HgTe (P3221) by rSCAN → theoretical E$_{g}$^dir 0.778 eV [measured: HgTe (F-43m): band gap = 0.0 eV (300 K)]
Sn2GeSiO8 (P3) by DFT-PBEsol → theoretical E$_{g}$^dir 2.741 eV
BaSr$_{2}$Ti$_{3}$O$_{9}$ (P-3m1, trigonal) by DFT-HSE06 → theoretical E$_{g}$^dir 3.570 eV
Li2ScAlO4 (P-3m1) by DFT-HSE06 → theoretical E$_{g}$^dir 5.000 eV
wurtzite aluminum antimonide by HSE06@PBE → theoretical E$_{g}$^dir 1.588 eV [measured: AlSb (F-43m): smallest direct gap = 2.2 eV (Gamma-point gap)]
silver tantalate (Cmcm, orthorhombic) by DFT-HSE06 → theoretical E$_{g}$^dir 3.454 eV
TiSiN$_{2}$O (Cc, monoclinic), on the lattice of GeSiN2O by HSEsol → theoretical E$_{g}$^dir 4.132 eV
Mo3WS4Se4, sheet by MS2 → theoretical E$_{g}$^dir 1.716 eV
titanium oxyfluoride (P4/mmm, tetragonal) by DFT-HSE06 → theoretical E$_{g}$^dir 3.821 eV
W$_{2}$MoO$_{9}$ (P4/mmm, tetragonal) by DFT-r2SCAN → theoretical E$_{g}$^dir 0.801 eV
WMoTe$_{4}$ (Cm, monoclinic), at 3 GPa by GW (G₀W₀@PBE) → theoretical E$_{g}$^dir 1.138 eV
tetragonal tungsten trioxide (P4/ncc, tetragonal), at 2 GPa by HSE06@PBE → theoretical E$_{g}$^dir 2.783 eV [measured: WO3 (P21/c) at ambient pressure: smallest direct gap = 3.5 eV (direct optical gap, photoelectrochemical)]
HfTiO4 (I-4m2), at 12 GPa by DFT-HSE06 → theoretical E$_{g}$^dir 4.140 eV
HfZr$_{3}$O$_{8}$ (P-4m2, tetragonal), +0.8% uniaxial strain along [110] by HSE06@PBE → theoretical E$_{g}$^dir 6.152 eV
Al4Sb3As (P-43m) by DFT-PBE → theoretical E$_{g}$^dir 0.867 eV
CaZnO$_{2}$ (P3m1, trigonal) by PBE0@PBE → theoretical E$_{g}$^dir 4.795 eV
33R-silicon carbide by PBEsol+D3(BJ) → theoretical E$_{g}$^dir 3.008 eV [measured: SiC (3C, F-43m): smallest direct gap = 6.0 eV (298 K)]
rock-salt sodium chloride by rev-vdW-DF2 → theoretical E$_{g}$^dir 5.014 eV [measured: band gap = 8.6 eV (298 K)]
1T-SnSe2 (P-3m1) by PBE+D3(BJ) → theoretical E$_{g}$^dir 0.807 eV [measured: smallest direct gap = 1.62 eV (CdI2 type (C6), direct transition, optical absorption)]
La2HfN2S2 (P-6m2) by PBE0@PBE → theoretical E$_{g}$^dir 1.769 eV
Al$_{2}$PAs (P3m1, trigonal), +1.5% biaxial strain in the (0001) plane by PBEsol+D4 → theoretical E$_{g}$^dir 1.948 eV
Mo4SSe5Te2 (P3m1), P3m1 order with 4% unlike pairs by DFT (LDA) → theoretical E$_{g}$^dir 0.655 eV
PbSrZr$_{2}$O$_{6}$ (Cmmm, orthorhombic) by HSE06@PBE → theoretical E$_{g}$^dir 4.212 eV
zinc oxide (Fm-3m, cubic), on the lattice of NiO by DFT-PBEsol → theoretical E$_{g}$^dir 3.425 eV [measured: unstrained ZnO (wurtzite, P63mc): band gap = 3.37 eV]